Computed values

compound	system	theory	remark	density of states within about 0.2 eV of the Fermi level [states/eV per atom]
B2 MoW(110) surface	film 6.7 angstroms in thickness	PBEsol	doubtful: the k-mesh, or the interpolation on it, may be too coarse	0.836